Computed values

When the recoil ejection of AlF from the surface of fluorinated α-Al2O3(0001), with 15.3 bridging F per nm² (kick along the outward normal to the group AlF as a whole with ligands that it shared with its neighbours, which has 3 Al-O, 2 Al-F and 1 F-Al bonds to the surface and whose Al lies 0.84 Å below the highest atom, 1.37 nm² cell at 0 K, one trajectory after a recoil of 7.416 eV) is calculated with r2SCAN molecular dynamics (remark: may be off, as the trajectory didn't conserve energy well), the magnetic moment summed over the atomic spheres of the AlF at 9.66 fs is 0.00 μ_B, the magnetic moment summed over the atomic spheres of the AlF at 23.48 fs is 0.00 μ_B, the magnetic moment summed over the atomic spheres of the AlF at 39.44 fs is 0.00 μ_B, the magnetic moment summed over the atomic spheres of the AlF at 59.3 fs is 0.00 μ_B, the magnetic moment summed over the atomic spheres of the AlF at 77.01 fs is 0.00 μ_B and the magnetic moment summed over the atomic spheres of the AlF at 106.74 fs is 0.00 μ_B.